Simulation summary

TASK run on Hf-for-Si substitution in the near-interface region of SiO2 on polar-oriented 4H-SiC, 2.5 Å into the amorphous SiO2 from interface 2, the C face, (000-1), of 4H-SiC against SiO2, at a site bonded to 1 C + 3 O (remark: one site in one model; includes a wider rearrangement of the stack; its rebonding leaves an atom further out short of a bond; the same calculation in HSE06 missed its lab check) finished: transition level above valence band of 4H-SiC (+1/-1) = 0.97 eV, transition level above valence band of 4H-SiC (-1/-2) = 2.28 eV